Computed values

Q: What does r2SCAN meta-GGA give for interstitial H near the interface of nitrided SiO2 on 4H-SiC(11-20) (3.8 Å into the 4H-SiC from interface 2, bonded to 1 C + 1 Si at charge +1, bonded to 3 Si at charge -1) (remark: one site in one model; a metastable level in HSE06; the same calculation in HSE06 missed its lab check)?
A: The +1/0 CTL referenced to the 4H-SiC VBM is 1.99 eV and the 0/-1 CTL referenced to the 4H-SiC VBM is 0.80 eV.